First-principles data

| compound | system | functional | remark | molecular adsorption energy (negative if bound) [eV] |
|---|---|---|---|---|
| dried amorphous SiO2, with strained, exposed Si and 1.4 free OH per nm² | MoO2Cl2 adsorbed on a full inhibitor layer of aniline (bound by aniline → C6H6N* + H*; 1.4 per nm²), less one molecule per cell,, 1.45 nm² cell | HSE06-D3(BJ)//r²SCAN+rVV10 | not checked against measurements; its electronic state is in doubt; one patch of a glass that a learned potential made; the slab has a lower form | -0.75 |